PBEsol gives LiCuIn2Se4 [I-4] a m_e* of 0.08 m0.

PBE gives GeSi9 [R3m] a m_e* of 0.26 m0.

PBE gives GeSi2O6 [C222] a m_e* of 0.54 m0.

PBE predicts that double perovskite RuLa2LiO6 (biaxially strained by -2.25% in the (010) plane, cell otherwise fixed) (remark: doubtful: the gap is so narrow that the bands may be inverted) has a m_e* of 1.42 m0.

r2SCAN predicts that Ge2Si3 [R3m] has a m_e* of 0.29 m0.

PBEsol predicts that lead zirconium tin oxide (Pb2ZrSnO6) [Amm2] has a m_e* of 0.33 m0.

rev-vdW-DF2 predicts that MgGeO2 [P4mm] (under 1 GPa pressure) has a m_e* of 0.74 m0.

PBEsol predicts that 27R-SiC [R3m] ((0001) biaxial strain, ε = -2.4%) has a m_e* of 0.39 m0. Experiment gives unstrained SiC (α, wurtzite, P63mc) an electron mass of 0.6 m_e.

LDA predicts that yttrium gallium aluminum nitride (YGaAlN3) [Imm2] (remark: doubtful) has a m_e* of 0.21 m0.

PBEsol gives SnHfSi2O8 [I-4m2] a m_e* of 0.41 m0.

PBE gives magnesium zirconium nitride (Mg4ZrN4) [P-43m] ((001) biaxial strain, ε = +1.5%) a m_e* of 0.38 m0.

PBE+D3 gives cadmium mercury zinc sulfide (Cd2HgZnS4) [P3m1] (P3m1-ordered, unlike-pair fraction 30%) a m_e* of 0.09 m0.

optB88-vdW gives cesium sodium indium chloride (Cs2NaInCl6) [Fm-3m] (biaxially strained by +1.6% in the (001) plane, cell otherwise fixed) a m_e* of 0.45 m0.

optB88-vdW gives chromium oxide (CrO3) [Ama2] (ε_[100] = +3%, uniaxial) (remark: doubtful) a m_e* of 4.59 m0.

PBEsol predicts that scandium indium nitride (Sc4InN5) [C2/m] (ε_[010] = -1.5%, uniaxial) has a m_e* of 0.39 m0.

r2SCAN gives an ultrathin sheet of BiSc2SbSe4Te2 (remark: doubtful) a m_e* of 0.73 m0.